B-doped W(110) (one substitutional dopant, site 2.2 Å below the surface), boron relaxes away from the ideal site by rev-vdW-DF2 => height of B above the clean surface's top atoms -2.20 Å, displacement of B from the lattice site 0.88 Å, distance from B to the nearest W 2.20 Å, Bader charge of B -0.67 e, largest displacement of a host atom 0.11 Å
the transition state for diffusion of B into the Ru/Si-terminated CsCl-type RuSi(110) surface, 1.4 B atoms/nm², between its most stable site up to 2.15 Å deep and that 2.15 to 4.3 Å deep by rev-vdW-DF2 => height of B above the clean surface's top atoms -2.06 Å, distance from B to the nearest Si 1.81 Å, distance from B to the nearest Ru 1.94 Å, Bader charge of B -0.44 e
B in place of one Rh atom 2.3 Å below the Al/Rh-terminated RhAl(110) surface, B relaxes off the site by rev-vdW-DF2 => height of B above the clean surface's top atoms -1.16 Å, displacement of B from the lattice site 1.40 Å, distance from B to the nearest Rh 2.13 Å, distance from B to the nearest Al 2.24 Å, Bader charge of B -0.32 e, largest displacement of a host atom 0.92 Å
atomic B on the Al-terminated θ-CuAl2(001) surface, 1.4 B/nm², most stable site by rev-vdW-DF2 => height of B above the clean surface's top atoms 0.82 Å, distance from B to the nearest Cu 2.09 Å, distance from B to the nearest Al 2.17 Å, Bader charge of B -2.26 e